{"formula": "α-cristobalite SiO2(101) at a hydroxyl coverage of 4.9 nm⁻² (one OH per silanol Si)", "case": "reaction Y-O-H* + TiCl4 → Y-O-TiCl3* + HCl (next cycle's ligand exchange; following O-H* + YCp3 → O-Y(C5H5)2* + CpH and then O-Y(C5H5)2* + H2O → O-Y(C5H5)(OH)* + CpH and then O-Y(C5H5)(OH)* + H2O → O-Y(OH)2* + CpH; the grafted Y is bonded to three O and one OH of the surface), 1.63 nm² cell", "xc": "HSE06-D3(BJ)//r2SCAN+rVV10", "remark": "r2SCAN+rVV10 missed its lab check on barriers; a surface group had already gained or lost an atom, unlike in the equation; the starting fragment isn't quite the equation's", "activation barrier (from the adsorbed state) [eV]": 0.87, "transition-state energy (relative to the separated reactants) [eV]": -1.21, "reverse barrier (from the adsorbed products) [eV]": 0.30, "overall barrier (largest rise from any state to a later one, desorption included) [eV]": 0.96}
{"formula": "uncovered (100) face of Si0.5Ge0.5, reconstructed into asymmetric dimers with primitive (2×2) periodicity", "case": "C atom (in C9H17HfN2; bonded to 3 H and N; one of 4 alike) of reacted HfCp(NMe2)3 (split into C9H17HfN2 (on Ge) and C2H6N (on Si)), coverage 0.82 per nm²", "xc": "r2SCAN on r2SCAN+rVV10 geometries", "remark": "one random arrangement of the alloy; other products may be lower", "Bader charge of C (ground state) [e]": 0.35, "Bader charge of C (with the core hole, counting its charge) [e]": -0.73, "adsorbate's gain of Bader electrons with the core hole (which overstates the charge transfer)": 0.22, "range of the initial-state C 1s shifts over the like atoms (highest less lowest) [eV]": 0.25}
{"formula": "amorphous mixed oxide of indium, gallium and zinc in the atomic proportions 1:1:2", "case": "Ga atom (bonded to 4 O; 3.58 Å from the defect) at interstitial H (charge -1; as H on metal; nearest metals Zn at 1.7 Å, Ga at 1.7 Å, Zn at 2.6 Å, Ga at 3.2 Å and In at 3.3 Å)", "xc": "r2SCAN meta-GGA", "remark": "not checked against measurements; a learned potential made the glass; usually not the lowest form at this charge; includes a lasting rearrangement of the glass; without the cell's charged background, about 0.2 eV higher per unit of positive charge; with the core hole its sign may differ", "initial-state Ga 1s binding-energy shift (relative to its element's mean in the defect-free film) [eV]": 0.23, "initial-state Ga 1s binding-energy shift (relative to the same atom without the defect) [eV]": -0.01}
{"formula": "bare monoclinic HfO2(-111)", "case": "surface Hf atom (bonded to 6 O, and to O of the adsorbate; 1.4 Å below the adsorbate-free surface's top heavy atom; one of 3 alike) beside intact adsorbed dicobalt hexacarbonyl tert-butylacetylene, coverage 0.76 per nm²", "xc": "r2SCAN ΔSCF on r2SCAN+rVV10 geometries", "remark": "its lab check passed, but had no case like this; at best metastable, as a reacted form is lower; less sure, as electrons probably drifted into a level that the hole pulls down; less sure for a transition metal in a compound", "core-level Hf 4f7/2 binding-energy shift (relative to the substrate's own line) [eV]": 0.11, "final-state (screening) part of the Hf 4f7/2 shift (relative to the substrate's own line) [eV]": 0.03}
{"formula": "In-Ga-O in the amorphous phase (In:Ga at. ratio 2:1)", "case": "O atom (bonded to 2 In and 2 Ga; 2.94 Å from the defect) at an O vacancy holding one H (charge +1; as H on metal; the missing O was bonded to 2 In and 2 Ga; nearest metals Ga at 1.8 Å, In at 2.2 Å, Ga at 2.3 Å, In at 2.4 Å and Ga at 3.4 Å)", "xc": "r2SCAN meta-GGA", "remark": "such values missed their lab check; a learned potential made the glass; the structure isn't a minimum in HSE06; the sign means little, as η is near 1", "quadrupole coupling C_Q of ¹⁷O [MHz]": 2.45, "field-gradient asymmetry η": 0.92}
{"formula": "m-phase HfO2 (P21/c) containing barium at 6.25% and tungsten at 6.25% of all cations", "case": "stress-free, one quasi-random Hf28Ba2W2O64 cell", "xc": "r2SCAN+rVV10", "monoclinic angle [degrees]": 97.5, "volume per cation site [Å³]": 35.68}
{"formula": "bare rutile SnO2(110)", "case": "ordered monolayer of the thiol C11H22S (R-SH → RS* + H*, R = undec-10-enyl, H* on a surface anion), 2.33 molecules per nm², 1 per cell", "xc": "r2SCAN+rVV10 on rev-vdW-DF2 geometries", "remark": "not checked against measurements; sensitive to the slab's thickness", "reaction energy per molecule (from the uncoated surface and the gas, negative if favourable) [eV]": -3.00}
{"formula": "near-interface Ga vacancy, Al2SiO5 on (0001) GaN", "case": "0.8 Å into the GaN from interface 1, the Ga face, (0001), of GaN against Al2SiO5, at a site bonded to 3 N + 1 O", "xc": "HISS", "remark": "one site in one model; a metastable level in HSE06; the defect moves or rebonds away from this site; includes a wider rearrangement of the stack; not converged with the cell's size; the same calculation in HSE06 missed its lab check", "transition level above valence band of GaN (+3/+2) [eV]": 1.79, "transition level above valence band of GaN (+2/+1) [eV]": 1.60}
{"formula": "N at the coincidence interface of Rh(111) with N-terminated WC-type TaN(0001)", "case": "one solute atom per 1.00 nm², matched at 16:13 surface cells, rotated by 13.9°, TaN strained by 1.5% and 1.5%", "xc": "r2SCAN meta-GGA", "remark": "not checked against measurements; an idealized interface, with no sites tried inside the TaN", "segregation energy from an interstitial site in bulk Rh (negative if bound) (most stable site) [eV]": -0.62}
{"formula": "monoclinic gallium oxide", "case": "iron incorporated on the gallium sublattice, octahedral Ga site, charge +1, 2 unpaired electrons, no free-carrier scattering, 1e20 defects/cm³, 300 K, relaxation-time approximation", "xc": "PBEsol (partly with r2SCAN force constants) + T-matrix and Boltzmann transport", "remark": "the same calculation in r2SCAN missed its lab check on dopants that give free carriers; the defect's scattering is probably a little low; leaves out scattering by the defect's spin or reorientation; the change in the bonds probably reaches beyond the atoms calculated; sensitive to a small gap between the defect's levels", "phonon frequency (below which 50% of the heat is carried) [THz]": 2.1, "phonon mean free path (below which 50% of the heat is carried) [nm]": 78}
{"formula": "alpha-alumina", "sg": "R-3c", "case": "fluorine incorporated on the oxygen sublattice next to hafnium incorporated on the aluminum sublattice, charge 0, atom: F with 2 Al at 1.82 to 1.86 Å, 1 Hf at 2.17 Å and 1 O at 2.31 Å, part of the defect", "xc": "r2SCAN ΔSCF", "remark": "such values missed their lab check, which had only other elements", "core-level F 1s binding-energy shift (relative to F on O's site at charge +1) [eV]": -1.31, "initial-state part of the F 1s shift (relative to F on O's site at charge +1) [eV]": -1.22, "final-state (screening) part of the F 1s shift (relative to F on O's site at charge +1) [eV]": -0.09}
{"formula": "cobalt disilicide", "sg": "Fm-3m", "case": "brittle cleavage along a (111) sheet of Sc solutes occupying Co lattice sites, fluorite-type structure, 2.05 Sc per nm² or 1 per 4 primitive cells of the plane, neutral cell, cut between atomic planes 1.53 Å apart, with Si outermost on both sides", "xc": "r2SCAN meta-GGA", "rigid separation energy (rigidly separated, far apart) [J/m²]": 3.056}
{"formula": "O-covered Rh(111) surface", "case": "14.2 O atoms/nm²", "xc": "r2SCAN+rVV10 on rescaled rev-vdW-DF2 geometries", "remark": "the same calculation in rev-vdW-DF2 missed its lab check on pure metals; the slab may have a lower magnetic state", "mean adsorption energy per O atom (O taken from gaseous H2O minus H2, negative if exothermic) [eV]": 0.86}
{"formula": "4H-SiC(0001):H (1 H per top Si)", "case": "etch step (*C)Si(OH)3 + H2O(g) + H2O(g) → *CH + H2O(g) + Si(OH)4(g) (H2O breaking the last Si-C back bond, with a second H2O as the proton's relay; once the site has reacted with 2 H2O), 0.98 nm² cell", "xc": "r2SCAN+rVV10", "remark": "may include the relief of strain in an etched pit; on the hexagonally stacked one of this polytype's two terraces; other bonds change too", "zero-point correction to the reaction energy (from the separated reactants to the separated products) [eV]": 0.05}
{"formula": "product adduct in the gas-phase ligand-exchange reaction of WH3Cl3 with AlH3 to give WH4Cl2 and AlH2Cl", "case": "singlet", "xc": "PW6B95-D3(BJ)//ωB97X-D3(BJ)", "remark": "not checked against measurements", "enthalpy at 298 K relative to the separated reactants [kJ/mol]": -226.5}
{"formula": "MgO", "sg": "Fm-3m", "case": "Au on Mg's site, net spin 0 μB at charge +3 and 1 μB at charge +2", "xc": "HISS", "remark": "such values missed their lab check", "vertical emission energy if radiative (electron capture at charge +3) [eV]": 4.81, "vertical photoionization energy (hole release from charge +3) [eV]": 3.00}